Computed values

Within HSE06, Hg4AgAl3 [P4/mmm] is found to have a lowest zone-center optical phonon frequency (negative if imaginary) of -36.26 cm⁻¹. Within HSEsol, Al3Ni2Ru [#164] (-0.75% equibiaxial strain in (11-20)) is found to have a density of states N(E) averaged over approximately EF ± 0.2 eV of 0.338 states/eV per atom, a ΔE vs. the undeformed cell of 1.565 meV per atom and an average in-plane stress (tensile positive) of -2.761 GPa. Al2B4As3PSb2 [Cm] (+3% uniaxial strain along [010]) was studied in HSE06, where its average volume per atom equals 18 Å³ per atom. Cd2MoWO8 [I-4] was studied in r2SCAN, where its average volume per atom equals 13 Å³ per atom.